Computed values

(112̄0)-oriented Ta₃S₄ surface (space group P6₃/m) | r2SCAN+rVV10 | surface energy 1.13 J m-2
Ti3GaO (space group Cmcm), spin-orbit: if heavy | r²SCAN | r2SCAN resistivity of a square wire of width 8 nm at 300 K, including any spin-orbit correction 31.9 uOhm cm
In₄AsP₃ (space group Amm2) | HSE06 with spin-orbit coupling where it matters, at 300 K | hole density-of-states effective mass (HSE06) 0.54 m_e
(100)-oriented VIrBe₄ surface (space group F4̄3m) | r²SCAN | surface energy 2.85 J m-2